Calculated properties

[PBEsol on HSE06 geometries] monoclinic HfO2, interstitial hafnium, charge -1, spin 1/2, about C1 symmetry, nucleus: O with 4 Hf at 2.10 to 2.26 Å, 3.26 Å from the atom with the most spin: isotropic ¹⁷O hyperfine coupling a = -15.7 MHz, axial ¹⁷O hyperfine coupling b (A∥ = a + 2b) = -4.31 MHz, quadrupole coupling eQVzz/h of ¹⁷O = -0.97 MHz, net spin on the atom (in its Voronoi cell) = 0.058 electrons